1. MgNiGaO4 in Imma, #74, ε_biax = +1% in the (100) plane, all other strains zero: BEEF-vdW net magnetic moment 0.14 μB/atom
2. DyCu2Si2 in I4/mmm, #139, uniaxial [001] strain of +1%: PBEsol+SOC net magnetic moment 0.92 μB/atom
3. CoPd5 in R32, #155: LAK net magnetic moment 0.60 μB/atom
4. Mn2PtIn3 in P4/mmm, on the lattice of Mn2NiIn3: DFT (PBEsol) net magnetic moment 0.91 μB/atom
5. NpH2 in Fm-3m, #225, ε_biax = +2.4% in the (001) plane, all other strains zero: rVV10 (remark: not the ground state) net magnetic moment 1.34 μB/atom
6. CrTiNbN3 in I4mm: r2SCAN meta-GGA (remark: not the ground state) net magnetic moment 0.45 μB/atom
7. MnAl in P4/mmm, #123, uniaxial [001] strain of -1.5%: MS-PBEl net magnetic moment 1.25 μB/atom
8. GdKS2 in R-3m, #166: HSE06 hybrid DFT net magnetic moment 1.75 μB/atom
9. TiNb2Mn3 in P4/mmm, #123: r2SCAN meta-GGA net magnetic moment 0.08 μB/atom
10. Mn7Ni in Pmmm, #47, biaxial ε∥ = +1.5%, (001) plane: r2SCAN meta-GGA (remark: doubtful) net magnetic moment 0.40 μB/atom
11. Ni3In in Pm-3m: DFT-LDA net magnetic moment 0.16 μB/atom
12. DyTlSe2 in R-3m, #166: AM05+U (remark: doubtful: the run may have ended in a false, metastable or unconverged electronic or spin state) net magnetic moment 1.21 μB/atom
13. perovskite KNiF3: TPSS net magnetic moment 0.00 μB/atom
14. FeSn2 in I4/mcm, -1.6% biaxial strain in the (001) plane: r2SCAN+rVV10 net magnetic moment 0.62 μB/atom
15. NdTe3 in Cmcm, #63: r2SCAN+D3(BJ) net magnetic moment 0.75 μB/atom
16. Mg2VO3 in Immm, #71, uniaxial [010] strain of +2%: N12-SX net magnetic moment 0.00 μB/atom
17. CrCu3 in I4/mmm, on the lattice of CrAl3: PBEsol+SOC net magnetic moment 0.00 μB/atom
18. ZrNi7 in P-6m2: r2SCAN meta-GGA net magnetic moment 0.27 μB/atom
19. double perovskite Cs2KTbCl6: PBEsol+SOC net magnetic moment 0.59 μB/atom
20. UHg2 in P6/mmm, #191: DFT-LDA net magnetic moment 0.99 μB/atom
21. Mn3SnN in Cmcm, #63: DFT (PBEsol) net magnetic moment 1.19 μB/atom; vs lab value: Mn3SnN (perovskite, Pm-3m): saturation moment per atom = 0.396 μB (ferromagnetic, per Mn atom)
22. V3Nb3Ge2Si in P-62m, #189: r2SCAN meta-GGA net magnetic moment 0.42 μB/atom
23. Co2Ag2Ru in I4mm, #107: DFT (PBEsol) net magnetic moment 0.53 μB/atom
24. PuNi2Si2 in I4/mmm, #139: DFT-LDA net magnetic moment 0.00 μB/atom
25. Co4Ni3Ag in P2/m, #10: OFR2 net magnetic moment 1.11 μB/atom
26. FePd2Cu in I4/mmm, #139, parallel spins: DFT-LDA net magnetic moment 0.92 μB/atom
27. Fe2N in P-31m, #162: DFT-LDA net magnetic moment 0.77 μB/atom; vs lab value: Fe2N (ζ, Pbcn): saturation moment per atom = 0.033 μB (0 K)
28. Co4NiVS8 in R3m, +3% biaxial strain in the (0001) plane: r2SCAN meta-GGA net magnetic moment 0.21 μB/atom
29. Cr3Fe3Ge2 in R32: MS-B86bl net magnetic moment 0.61 μB/atom
30. AgCo4MnSe8 in F-43m: SCAN+rVV10 net magnetic moment 0.29 μB/atom
31. MoNb3CrN5 in Imm2: r2SCAN meta-GGA net magnetic moment 0.28 μB/atom
32. CrAu8 in I4/mmm, #139: rMS-RPBEl net magnetic moment 0.49 μB/atom